optB88-vdW predicts that rocksalt hafnium carbide (-1% (110) biaxial strain) has a density of states N(E) averaged over approximately EF ± 0.2 eV of 0.141 states/eV per atom, a strain energy per atom of 4.441 meV atom⁻¹ and a direction-averaged in-plane stress σip (positive for tension) of -5.844 GPa.
DFT-PBE gives NbZn3 (Pm-3m) (on the lattice of MnZn3) a density of states N(E) averaged over approximately EF ± 0.2 eV of 0.320 states/eV per atom, a mean Fermi speed of 5.806 10⁵ m/s, an isotropic shear modulus μ (Hill approximation) of 96.54 GPa, a VRH Young's modulus of 247.6 GPa, a C11 of 280.4 GPa and a C12 of 144.6 GPa.
DFT-PBEsol predicts that CoNi2Si6 (No. 164) ([0001] axis strained by +2.4%, remaining dimensions unchanged) has a density of states N(E) averaged over approximately EF ± 0.2 eV of 0.201 states/eV per atom and a uniaxial normal stress (compression negative) of 6.670 GPa.
DFT-PBE predicts that Pt2Pd2GeSi3 (Pm) (-1% biaxial strain in the (001) plane) has a density of states N(E) averaged over approximately EF ± 0.2 eV of 0.259 states/eV per atom, a strain energy per atom of 2.204 meV atom⁻¹ and a direction-averaged in-plane stress σip (positive for tension) of -2.247 GPa.
DFT-PBEsol predicts that CuS (copper(II) sulfide) (No. 131) has a density of states N(E) averaged over approximately EF ± 0.2 eV of 0.375 states/eV per atom and a mean Fermi speed of 6.494 10⁵ m/s.
rev-vdW-DF2 predicts that ReTe2 (rhenium ditelluride) (No. 160) has a density of states N(E) averaged over approximately EF ± 0.2 eV of 0.815 states/eV per atom and a mean Fermi speed of 2.535 10⁵ m/s.
SCAN predicts that TiPdAgGa (No. 216) has a density of states N(E) averaged over approximately EF ± 0.2 eV of 0.543 states/eV per atom and a mean Fermi speed of 3.260 10⁵ m/s.
DFT-PBE gives PdNiAs (No. 189) a density of states N(E) averaged over approximately EF ± 0.2 eV of 0.681 states/eV per atom.
DFT-PBE predicts that PtMoSi (P-62m) (at 3 GPa) has a density of states N(E) averaged over approximately EF ± 0.2 eV of 0.587 states/eV per atom.
DFT-r2SCAN predicts that AgCu2Co2 (R3m) has a density of states N(E) averaged over approximately EF ± 0.2 eV of 0.547 states/eV per atom, a degree of spin polarisation around EF of -50.48 % and a maximum site-projected spin moment of 1.979 μ_B.
revPBE gives Zr3MoC4 (No. 12) (+4.5% [001] uniaxial strain) a density of states N(E) averaged over approximately EF ± 0.2 eV of 0.366 states/eV per atom.
DFT (LDA) predicts that ZrPb (No. 62) has a density of states N(E) averaged over approximately EF ± 0.2 eV of 0.342 states/eV per atom.